DFT results

r²SCAN gives Tl2(OH)Cl (P21/m) a density of 6.98 g/cm³, an energy above competing phases of 15 meV/atom and a cohesive energy of 3.10 eV/atom.
r²SCAN gives sodium monophosphide (NaP) (No. 19) a density of 2.11 g/cm³, an energy above competing phases of -21 meV/atom and a cohesive energy of 2.74 eV/atom.
r2SCAN+rVV10 gives PdNaCsP₂ (No. 12) a density of 3.49 g/cm³, an energy above competing phases of 67 meV/atom and a cohesive energy of 3.24 eV/atom.
r²SCAN gives Pb₅Na (No. 65) a density of 9.76 g/cm³, an energy above competing phases of 9 meV/atom, a cohesive energy of 2.63 eV/atom and a states at Fermi level of 0.38 per eV per atom.
r²SCAN gives MgLi₂Br₄ (No. 31) a density of 2.96 g/cm³ and an energy above competing phases of 37 meV/atom.
r²SCAN predicts that Pd₂BaGe (No. 59) has a density of 7.43 g/cm³, an energy above competing phases of 23 meV/atom, a cohesive energy of 4.24 eV/atom and a states at Fermi level of 0.38 per eV per atom.
r2SCAN+rVV10 predicts that mercury(II) chromate (HgCrO₄) (No. 141) has a density of 6.58 g/cm³ and a cohesive energy of 3.95 eV/atom. When HgCrO4 (P21/c) is measured, the density is 6.14 g/cm³.
r²SCAN gives Heusler AlZrPd₂ (No. 225) a density of 8.30 g/cm³, a cohesive energy of 5.20 eV/atom and a states at Fermi level of 0.64 per eV per atom.